{"compound": "LaCo2Ge2", "space_group": "I4/mmm", "method": "MACE-MPA-0 (machine-learned potential)", "remark": "without LO-TO splitting", "top zone-centre optical mode [cm^-1]": 261}
{"compound": "HfTaSi2C4", "space_group": "P3m1", "method": "HSE06 hybrid DFT", "remark": "without LO-TO splitting", "top zone-centre optical mode [cm^-1]": 893}
{"compound": "W2VSe4Te2", "space_group": "P3m1", "method": "HSE06 hybrid DFT", "remark": "doubtful", "computed energy gap [eV]": 0.37}
{"compound": "ZnGePAs", "space_group": "Cc", "method": "DFT (PBEsol)", "remark": "doubtful", "total (electronic + ionic) dielectric constant": 15.8}
{"compound": "InGa6P7", "space_group": "I-4m2", "method": "DFT (PBEsol)", "enthalpy of formation [eV atom⁻¹]": -0.37}
{"compound": "wurtzite beryllium telluride", "space_group": "P63mc", "system": "pressurized to 1 GPa", "method": "GFN1-xTB (tight binding)", "cell volume per atom [A^3/atom]": 21.2}
{"compound": "Hf3Ti2In", "space_group": "Cmmm", "method": "DFT (PBEsol)", "K_0 [GPa]": 111}
{"compound": "MgAu2ZnAl", "space_group": "P3m1", "method": "r2SCAN meta-GGA", "cell volume per atom [A^3/atom]": 18.0}
{"compound": "In2GaAlN4", "space_group": "R3m", "method": "r2SCAN meta-GGA", "frequency of the lowest Γ-point optical mode (negative values denote imaginary frequencies) [cm^-1]": 66.72, "direction-averaged lattice contribution to the thermal conductivity at 300 K [W m-1 K-1]": 63.50, "lattice thermal conductivity perpendicular to the c axis at 300 K [W m-1 K-1]": 72.08, "directionally averaged lattice thermal conductivity at 300 K without isotope scattering [W m-1 K-1]": 65.33}
{"compound": "SrCaMgS3", "space_group": "C2/c", "method": "CAM-B3LYP", "K_0 [GPa]": 60}
{"compound": "Sb2S2Te", "space_group": "C2/m", "method": "rVV10", "computed energy gap [eV]": 0.67}
{"compound": "Ba2SeH2", "space_group": "Fmmm", "method": "DFT (PBEsol)", "cell volume per atom [A^3/atom]": 23.2}
{"compound": "Hf2N2O", "space_group": "C2/m", "method": "SevenNet-l3i5 (machine-learned potential)", "remark": "without LO-TO splitting", "top zone-centre optical mode [cm^-1]": 633}
{"compound": "NaAg3HfS4", "space_group": "P-43m", "method": "r²SCAN+D3(BJ)", "enthalpy of formation [eV atom⁻¹]": -0.91}
{"compound": "Ta2V2WMn", "space_group": "P4mm", "method": "r²SCAN+rVV10", "enthalpy of formation [eV atom⁻¹]": -0.05}
{"compound": "CoHgC4N4Se3S", "space_group": "P1", "method": "DFT (PBEsol)", "shear modulus (VRH average) [GPa]": 3.43, "aggregate Young's modulus Y (VRH) [GPa]": 8.87, "maximum spin magnetic moment on a single atom [Bohr magnetons]": 2.252, "isotropic Poisson ratio (VRH)": 0.295, "polycrystalline longitudinal sound velocity [km/s]": 1.834, "transverse acoustic velocity v_T in polycrystalline form [km/s]": 0.989}
{"compound": "InGa2Al3Sb6", "space_group": "P3m1", "system": "-2% biaxial strain in the (11-20) plane", "method": "AM05", "remark": "doubtful: the gap is so narrow that the bands may be crossed or inverted", "computed direct band gap [eV]": 0.042}
{"compound": "Hg2Zn3SSe4", "space_group": "R3m", "method": "r2SCAN meta-GGA", "cell parameter a [Å]": 4.100, "lattice parameter c [Å]": 50.75, "volumetric mass density [g/cm^3]": 6.373, "mean nearest-neighbour (NN) spacing [Å]": 2.474, "shortest center-to-vertex distance in the S coordination polyhedron [Å]": 2.316, "maximum first-shell bond length around sulfur [Å]": 2.551}
{"compound": "WRu2Ni", "space_group": "I4/mmm", "method": "HSE06 hybrid DFT", "near-Fermi-level density of states (DOS, window half-width ≈ 0.2 eV) [states/eV per atom]": 0.770, "avg. Fermi velocity v_F [10⁵ m/s]": 5.037}
{"compound": "RuIn3", "space_group": "P42/mnm", "system": "(110) in-plane biaxial strain of +1%", "method": "PET-OMAD-S+D3(BJ) (machine-learned potential)", "cell volume per atom [A^3/atom]": 21.6}
{"compound": "MgZn3S3Se", "space_group": "P3m1", "method": "DFT (PBEsol)", "enthalpy of formation [eV atom⁻¹]": -0.92}
{"compound": "SrSc2HfO6", "space_group": "P-3m1", "method": "DFT (PBEsol)", "conduction-band effective mass [m_e]": 1.06}
{"compound": "TiNbAl", "space_group": "P63/mmc", "system": "+1.2% shear strain between [11-20] and [1-100]", "method": "r²SCAN+SOC", "computed energy gap [eV]": 0.00}
{"compound": "Ta10NbV", "space_group": "C2/m", "method": "HSE06 hybrid DFT", "enthalpy of formation [eV atom⁻¹]": 0.02}
{"compound": "HfZr2Ti3Nb3Ga3", "space_group": "Cmm2", "method": "HSE06 hybrid DFT", "near-Fermi-level density of states (DOS, window half-width ≈ 0.4 eV) [states/eV per atom]": 0.829, "enthalpy of mixing ΔH_mix from the P4mm end members HfTiNbGa and ZrTiNbGa [meV per atom]": 0.331}
{"compound": "V6Mo3Ti2Cr", "space_group": "Immm", "method": "HSE06 hybrid DFT", "cell volume per atom [A^3/atom]": 14.1}
{"compound": "Zn6GeO8", "space_group": "Fm-3m", "method": "r2SCAN meta-GGA", "enthalpy of formation [eV atom⁻¹]": -1.60}
{"compound": "Mo3Ru2Cu3", "space_group": "Amm2", "method": "PET-MAD-S 1.6 (machine-learned potential)", "frequency of the lowest Γ-point optical mode (negative values denote imaginary frequencies) [cm^-1]": 16.47}
{"compound": "barium aluminum tantalate", "space_group": "Fm-3m", "system": "pressurized to 15 GPa", "method": "DFT (PBEsol)", "frequency of the lowest Γ-point optical mode (negative values denote imaginary frequencies) [cm^-1]": 152.4, "direction-averaged lattice contribution to the thermal conductivity at 300 K [W m-1 K-1]": 16.21, "directionally averaged lattice thermal conductivity at 300 K without isotope scattering [W m-1 K-1]": 16.31}
{"compound": "K3AgC4N4", "space_group": "R3c", "method": "HSE06 hybrid DFT", "computed energy gap [eV]": 5.94}
{"compound": "Mn2Fe2Ni", "space_group": "I4mm", "system": "+0.5% strain applied along the [001] axis", "method": "r2SCAN meta-GGA", "near-Fermi-level density of states (DOS, window half-width ≈ 0.2 eV) [states/eV per atom]": 0.594, "degree of spin polarisation around E_F [%]": -52.25, "maximum spin magnetic moment on a single atom [Bohr magnetons]": 3.849, "strain energy [meV per atom]": 0.227, "σ_uniaxial (tensile > 0) [GPa]": 0.581}
{"compound": "Ba2CaSb2", "space_group": "P-3m1", "method": "DFT-LDA", "cell volume per atom [A^3/atom]": 38.1}